{"formula": "SnSTe (Te content 90%)", "sg": "Pnma", "case": "chemically disordered alloy", "xc": "r2SCAN+rVV10", "mean nearest-neighbor Sn–S bond distance [Å]": 2.65, "mean nearest-neighbor Sn–Te bond distance [Å]": 2.97}